Task: estimate the HSE06 + SOC result for InP0.125Sb0.875/Cd0.875Mg0.125S0.1875Te0.8125 (substrate: InP0.125Sb0.875(110)).
Answer: valence band offset (InP0.125Sb0.875 relative to Cd0.875Mg0.125S0.1875Te0.8125) 0.847 eV, calculated band gap Eg of InP0.125Sb0.875 0.072 eV and calculated band gap Eg of Cd0.875Mg0.125S0.1875Te0.8125 1.307 eV

Q: What does HSE06 + SOC give for GaAs/Si0.125Ge0.875 (substrate: GaAs(110))?
A: The valence band offset (GaAs relative to Si0.125Ge0.875) is -0.502 eV, the calculated band gap Eg of GaAs is 1.304 eV and the calculated band gap Eg of Si0.125Ge0.875 is 0.764 eV.